First-principles data

| Crystal | Symmetry | Case | Theory | Result |
|---|---|---|---|---|
| α-Al2O3 | R-3c, #167 | Rh interstitial (Rh_i), 0 charge state, S = 1/2, symmetry close to C1 | DD-PBE0 on HSE06 geometries | total net spin on aluminum atoms -0.03 electrons; total net spin on oxygen atoms 0.20 electrons; total net spin on rhodium atoms 0.82 electrons |
| AlN | - | Al-site Ti (TiAl), q = -1, S = 1, approx. C3v | hybrid DFT (HSE06) | total net spin on aluminum atoms 0.17 electrons; total net spin on nitrogen atoms 0.23 electrons; total net spin on titanium atoms 1.60 electrons |